{"compound": "non-crystalline In-Zn oxide of metal composition In:Zn = 2:1", "system": "O atom (bonded to 2 In and 1 Zn; 3.71 Å from the defect) at an O vacancy (charge +2; the missing O was bonded to 3 In; nearest metals In at 2.1 Å, In at 2.6 Å, In at 3.4 Å, In at 3.5 Å and In at 3.5 Å)", "method": "r2SCAN", "remark": "such values missed their lab check; a learned potential made the glass", "¹⁷O QCC (C_Q) [MHz]": 4.85, "EFG asymmetry parameter η": 0.55}
{"compound": "amorphous In-Ga-Zn oxide (In:Ga:Zn = 1:4:1)", "system": "O atom (bonded to 3 Ga; to 1 In and 3 Ga without the defect; 3.33 Å from the defect) at interstitial H (charge -1; as a hydroxyl; nearest metals Ga at 2.6 Å, In at 2.7 Å, In at 2.8 Å, In at 2.9 Å and Zn at 2.9 Å)", "method": "r2SCAN", "remark": "such values missed their lab check; a learned potential made the glass; metals trap two of the electrons, and in HSE06 such forms are almost never as stable as charge +1; includes a lasting rearrangement of the glass", "¹⁷O QCC (C_Q) [MHz]": 5.72, "EFG asymmetry parameter η": 0.25}
{"compound": "low-density amorphous InGaZnO₄ (5.53 g/cm³)", "system": "O atom (bonded to 3 In and 1 Zn; 3.52 Å from the defect) at an O vacancy (charge +2; the missing O was bonded to 1 Ga and 2 Zn; nearest metals Zn at 2.3 Å, Ga at 2.3 Å, Ga at 3.0 Å, Zn at 3.2 Å and Ga at 3.8 Å)", "method": "HSE06 on r²SCAN geometries", "remark": "such values missed their lab check; a learned potential made the glass; includes a lasting rearrangement of the glass", "¹⁷O QCC (C_Q) [MHz]": -3.33}
{"compound": "non-crystalline In-Ga oxide of metal composition In:Ga = 3:1", "system": "O atom (bonded to 4 In; 2.87 Å from the defect) at an O vacancy holding one H (charge +1; as H on metal; the missing O was bonded to 4 In; nearest metals In at 2.1 Å, In at 2.2 Å, In at 2.3 Å, In at 3.0 Å and Ga at 3.3 Å)", "method": "r2SCAN", "remark": "such values missed their lab check; a learned potential made the glass", "¹⁷O QCC (C_Q) [MHz]": 2.72, "EFG asymmetry parameter η": 0.64}
{"compound": "amorphous oxide with a metal composition of In:Ga:Zn = 1:3:2", "system": "O atom (bonded to 1 In, 2 Ga and 1 Zn at 1.86 to 2.20 Å), defect-free, melt-quenched sample 2", "method": "LAK on r²SCAN geometries", "remark": "such values missed their lab check; a learned potential made the glass", "¹⁷O QCC (C_Q) [MHz]": -3.09}
{"compound": "amorphous oxide with a metal composition of In:Ga:Zn = 10:1:1", "system": "O atom (bonded to 3 In and 1 Zn; 3.64 Å from the defect) at interstitial H (charge +1; as a hydroxyl; nearest metals In at 2.5 Å, In at 2.7 Å, Zn at 2.7 Å, In at 2.9 Å and In at 3.1 Å)", "method": "LAK on r²SCAN geometries", "remark": "such values missed their lab check; a learned potential made the glass", "¹⁷O QCC (C_Q) [MHz]": -3.06}
{"compound": "amorphous oxide with a metal composition of In:Ga:Zn = 1:3:6", "system": "O atom (bonded to 2 Ga and 2 Zn; 3.11 Å from the defect) at an O vacancy (charge 0; the missing O was bonded to 1 In and 2 Zn; nearest metals Zn at 1.6 Å, Zn at 1.7 Å, In at 1.9 Å, Zn at 3.0 Å and Zn at 3.0 Å)", "method": "r2SCAN", "remark": "such values missed their lab check; a learned potential made the glass", "¹⁷O QCC (C_Q) [MHz]": -2.27, "EFG asymmetry parameter η": 0.77}
{"compound": "amorphous In-Ga-Zn oxide (In:Ga:Zn = 4:2:3)", "system": "O atom (bonded to 1 In and 3 Zn at 1.93 to 2.14 Å), defect-free, quenched sample 6", "method": "HSE06 on r²SCAN geometries", "remark": "such values missed their lab check; a learned potential made the glass", "¹⁷O QCC (C_Q) [MHz]": -1.78}
{"compound": "non-crystalline In-Ga oxide of metal composition In:Ga = 1:1", "system": "O atom (bonded to 1 In and 2 Ga; 3.73 Å from the defect) at interstitial H (charge -1; as a hydroxyl; nearest metals Ga at 2.3 Å, In at 2.5 Å, In at 2.8 Å, In at 3.1 Å and In at 3.4 Å)", "method": "r2SCAN", "remark": "such values missed their lab check; a learned potential made the glass; metals trap two of the electrons, and in HSE06 such forms are almost never as stable as charge +1; includes a lasting rearrangement of the glass", "¹⁷O QCC (C_Q) [MHz]": 6.28, "EFG asymmetry parameter η": 0.19}
{"compound": "amorphous oxide with a metal composition of In:Ga:Zn = 1:2:1", "system": "O atom (bonded to 2 In and 1 Ga; 3.18 Å from the defect) at an O vacancy (charge +2; the missing O was bonded to 3 In; nearest metals In at 2.3 Å, In at 2.5 Å, In at 2.7 Å, Ga at 3.3 Å and Ga at 3.9 Å)", "method": "HSE06 on r²SCAN geometries", "remark": "such values missed their lab check; a learned potential made the glass", "¹⁷O QCC (C_Q) [MHz]": 5.56}
{"compound": "amorphous oxide with a metal composition of In:Ga:Zn = 4:1:1", "system": "O atom (bonded to 4 In; 3.30 Å from the defect) at interstitial H (charge +1; as a hydroxyl; nearest metals In at 2.6 Å, In at 2.6 Å, In at 2.7 Å, In at 3.2 Å and In at 3.5 Å)", "method": "r2SCAN", "remark": "such values missed their lab check; a learned potential made the glass; the structure isn't a minimum in HSE06", "¹⁷O QCC (C_Q) [MHz]": -1.55, "EFG asymmetry parameter η": 0.63}
{"compound": "amorphous In-Ga oxide (In:Ga = 1:2)", "system": "O atom (bonded to 1 In and 2 Ga; 1.59 Å from the defect) at interstitial H (charge +1; as a hydroxyl; nearest metals Ga at 2.5 Å, Ga at 2.6 Å, In at 2.7 Å, Ga at 2.7 Å and In at 2.9 Å)", "method": "LAK on r²SCAN geometries", "remark": "such values missed their lab check; a learned potential made the glass; includes a lasting rearrangement of the glass", "¹⁷O QCC (C_Q) [MHz]": 3.97}
{"compound": "amorphous oxide with a metal composition of In:Ga:Zn = 3:2:1", "system": "O atom (bonded to 2 In, 1 Ga and 1 Zn; to 2 In and 1 Ga without the defect; 3.16 Å from the defect) at an O vacancy (charge 0; the missing O was bonded to 2 In, 1 Ga and 1 Zn; nearest metals Zn at 1.7 Å, Ga at 1.7 Å, In at 2.6 Å, In at 3.0 Å and In at 3.7 Å)", "method": "r2SCAN", "remark": "such values missed their lab check; a learned potential made the glass", "¹⁷O QCC (C_Q) [MHz]": 4.24, "EFG asymmetry parameter η": 0.24}
{"compound": "amorphous oxide with a metal composition of In:Ga:Zn = 3:1:1", "system": "O atom (bonded to 2 In and 2 Zn at 1.92 to 2.24 Å), defect-free, melt-quenched sample 3", "method": "r²SCAN with semicore states", "remark": "such values missed their lab check; a learned potential made the glass", "¹⁷O QCC (C_Q) [MHz]": 2.13}
{"compound": "amorphous In₂O₃ (a-In₂O₃)", "system": "O atom (bonded to 4 In; 3.05 Å from the defect) at interstitial H (charge -1; as H on metal; nearest metals In at 1.9 Å, In at 2.0 Å, In at 2.9 Å, In at 3.0 Å and In at 3.2 Å)", "method": "HSE06 on r²SCAN geometries", "remark": "such values missed their lab check; a learned potential made the glass; usually not the lowest form at this charge", "¹⁷O QCC (C_Q) [MHz]": -3.50}
{"compound": "amorphous oxide with a metal composition of In:Ga:Zn = 1:1:2", "system": "O atom (neighbours In at 2.03 Å (which has 4 O), Zn at 2.13 Å (4 O), Zn at 2.13 Å (4 O), In at 2.44 Å (6 O); 2.6 Å from the defect) at an O vacancy holding one H (charge +1; as H on metal; the missing O was bonded to 3 In and 1 Zn; nearest metals Zn at 1.9 Å, In at 2.2 Å, In at 2.3 Å, In at 2.7 Å and Zn at 3.6 Å)", "method": "HSE06 on r²SCAN geometries", "remark": "such values missed their lab check; a learned potential made the glass; includes a lasting rearrangement of the glass", "¹⁷O QCC (C_Q) [MHz]": -3.76, "EFG asymmetry parameter η": 0.39}
{"compound": "amorphous oxide with a metal composition of In:Ga:Zn = 2:3:1", "system": "O atom (bonded to 1 In and 2 Ga; to 3 Ga without the defect; 2.52 Å from the defect) at interstitial H (charge -1; as H on metal; nearest metals Ga at 1.5 Å, Ga at 1.9 Å, Ga at 3.1 Å, Ga at 3.6 Å and In at 3.8 Å)", "method": "r2SCAN", "remark": "such values missed their lab check; a learned potential made the glass; usually not the lowest form at this charge; includes a lasting rearrangement of the glass", "¹⁷O QCC (C_Q) [MHz]": 2.66, "EFG asymmetry parameter η": 0.51}
{"compound": "amorphous Ga-Zn oxide (Ga:Zn = 1:2)", "system": "O atom (bonded to 3 Zn; 3.13 Å from the defect) at interstitial H (charge -1; as H on metal; nearest metals Ga at 1.6 Å, Zn at 1.8 Å, Zn at 2.8 Å, Ga at 2.9 Å and Ga at 2.9 Å)", "method": "r2SCAN", "remark": "such values missed their lab check; a learned potential made the glass; usually not the lowest form at this charge", "¹⁷O QCC (C_Q) [MHz]": 2.82, "EFG asymmetry parameter η": 0.20}
{"compound": "amorphous Ga-Zn oxide (Ga:Zn = 2:1)", "system": "O atom (bonded to 3 Zn; 2.01 Å from the defect) at interstitial H (charge +1; as a hydroxyl; nearest metals Ga at 2.4 Å, Ga at 2.5 Å, Zn at 2.8 Å, Zn at 2.9 Å and Zn at 3.3 Å)", "method": "LAK on r²SCAN geometries", "remark": "such values missed their lab check; a learned potential made the glass; includes a lasting rearrangement of the glass; the sign means little, as η is near 1", "¹⁷O QCC (C_Q) [MHz]": -2.35}
{"compound": "amorphous Ga2O3", "system": "O atom (bonded to 3 Ga; 3.43 Å from the defect) at an O vacancy (charge 0; the missing O was bonded to 2 Ga; nearest metals Ga at 1.3 Å, Ga at 1.6 Å, Ga at 3.0 Å, Ga at 3.5 Å and Ga at 3.7 Å)", "method": "HSE06 on r²SCAN geometries", "remark": "such values missed their lab check; a learned potential made the glass; includes a lasting rearrangement of the glass; the sign means little, as η is near 1", "¹⁷O QCC (C_Q) [MHz]": -4.72}
{"compound": "amorphous In-Ga oxide (In:Ga = 2:1)", "system": "O atom (bonded to 3 In; 3.30 Å from the defect) at an O vacancy holding one H (charge +1; as H on metal; the missing O was bonded to 2 In and 1 Ga; nearest metals In at 2.0 Å, In at 2.1 Å, Ga at 2.8 Å, In at 3.1 Å and Ga at 3.2 Å)", "method": "HSE06 on r²SCAN geometries", "remark": "such values missed their lab check; a learned potential made the glass; includes a lasting rearrangement of the glass", "¹⁷O QCC (C_Q) [MHz]": 6.66}
{"compound": "amorphous oxide with a metal composition of In:Ga:Zn = 2:2:1", "system": "O atom (bonded to 1 In, 1 Ga and 1 Zn; 2.50 Å from the defect) at interstitial H (charge +1; as a hydroxyl; nearest metals Ga at 2.4 Å, Zn at 2.5 Å, Ga at 2.5 Å, Ga at 2.8 Å and In at 2.9 Å)", "method": "LAK on r²SCAN geometries", "remark": "such values missed their lab check; a learned potential made the glass; includes a lasting rearrangement of the glass", "¹⁷O QCC (C_Q) [MHz]": 4.20}
{"compound": "amorphous oxide with a metal composition of In:Ga:Zn = 5:1:3", "system": "O atom (bonded to 2 In and 2 Zn; 2.63 Å from the defect) at interstitial H (charge -1; as H on metal; nearest metals Zn at 1.7 Å, In at 2.0 Å, In at 3.0 Å, Zn at 3.1 Å and In at 3.5 Å)", "method": "r2SCAN", "remark": "such values missed their lab check; a learned potential made the glass; usually not the lowest form at this charge", "¹⁷O QCC (C_Q) [MHz]": -3.00, "EFG asymmetry parameter η": 0.58}
{"compound": "non-crystalline In-Zn oxide of metal composition In:Zn = 1:5", "system": "O atom (bonded to 1 In and 2 Zn; to 1 In and 3 Zn without the defect; 1.52 Å from the defect) at interstitial H (charge -1; as a hydroxyl; nearest metals Zn at 2.4 Å, Zn at 2.5 Å, Zn at 2.5 Å, Zn at 2.6 Å and Zn at 2.7 Å)", "method": "LAK on r²SCAN geometries", "remark": "such values missed their lab check; a learned potential made the glass; metals trap two of the electrons, and in HSE06 such forms are almost never as stable as charge +1; includes a lasting rearrangement of the glass; the sign means little, as η is near 1", "¹⁷O QCC (C_Q) [MHz]": -3.04}